Crystal & System & Theory & Remark & Mean energy of the minority-spin Bi s level in the conduction band (above the valence band edge) [eV] & Bottom of the minority-spin Bi s level in the conduction band (above the valence band edge) [eV] & Top of the minority-spin Bi s level in the conduction band (above the valence band edge) [eV] & Filling of the minority-spin Bi s level in the conduction band [%] & Share on Bi of the minority-spin Bi s level in the conduction band [%] \\
\hline
P42/mnm SnO2 with [Bi_Sn] = 1.7×10²¹ cm⁻³ (6.25% of Sn sites) & periodic array of neutral dopants, at the undoped r2SCAN lattice, no spin-orbit coupling & HSE06 on r2SCAN geometries & not checked against measurements & 3.02 & 2.86 & 3.17 & 0.0 & 31 \\